Calculated properties

We ran r²SCAN on yttrium tetraboride (YB4) (P4/mbm) and found that its near-Fermi-level density of states (DOS, window half-width ≈ 0.4 eV) is 0.106 states/eV per atom.

When the rock-salt niobium carbide (001) surface (11.2 Å thick film) is calculated with GGA-PBEsol, the near-Fermi-level density of states (DOS, window half-width ≈ 0.2 eV) is 0.369 states/eV per atom.